Calculated properties

Compound & Symmetry & Method & Result \\
\hline
La-Ru-In compound La$_{9}$Ru$_{4}$In$_{5}$ & I4/mmm & DFT-r2SCAN & shear modulus μ 22.6 GPa; Young's modulus (Y) 59.5 GPa; Poisson's ratio 0.32; crystallographic density D$_{x}$ 7.47 g/cc; bulk modulus 53.3 GPa; A$_{U}$ 1.3 \\
SmMoO$_{4}$Br & P$\bar{1}$ & DFT-r2SCAN & elastic tensor component C$_{24}$ 5.6 GPa; elastic tensor component C$_{25}$ -1.8 GPa; elastic tensor component C$_{26}$ -4.0 GPa; elastic tensor component C$_{34}$ 10.4 GPa; elastic tensor component C$_{35}$ 4.9 GPa; elastic tensor component C$_{36}$ -8.4 GPa \\
potassium sodium lead chloride KNaPb$_{2}$Cl$_{6}$ & R3 & r²SCAN+rVV10 & ∂E$_{g}$/∂p 77.4 meV/GPa; calculated bandgap volume deformation potential α$_{V}$ -1.77 eV; calculated derivative of the smallest direct gap with respect to ln V -3.06 eV; bulk modulus 22.8 GPa \\
Sr2Pt4In3 & Cmce & DFT-r2SCAN & ⟨q$_{Bader}$⟩(Sr) 1.39 e; ⟨q$_{Bader}$⟩(Pt) -1.10 e; ⟨q$_{Bader}$⟩(In) 0.55 e \\